Calculations on a vertical ZrNI/BiBrTe heterostructure of monolayers with r2SCAN+rVV10 with HSE06 band edges yield a band offset CBM(ZrNI) − CBM(BiBrTe) of 0.387 eV.